First-principles data

Calculations on HfMgPd<sub>4</sub>Zn<sub>2</sub> (P4/mmm) with r2SCAN yield a B<sub>0</sub> of 145 GPa. With r2SCAN, we obtain for Al<sub>3</sub>ClLi<sub>4</sub>O<sub>12</sub>Si<sub>3</sub> (P-43n) a B<sub>0</sub> of 58 GPa.